DFT results

tetragonal InAuPt6 (space group P4/mmm, No. 123) by r²SCAN -> imaginary part of the dielectric constant due to interband transitions at 0.5 eV 96, imaginary part of the dielectric constant due to interband transitions at 0.75 eV 69, imaginary part of the dielectric constant due to interband transitions at 1 eV 37, imaginary part of the dielectric constant due to interband transitions at 1.25 eV 30, imaginary part of the dielectric constant due to interband transitions at 1.5 eV 27, imaginary part of the dielectric constant due to interband transitions at 2 eV 22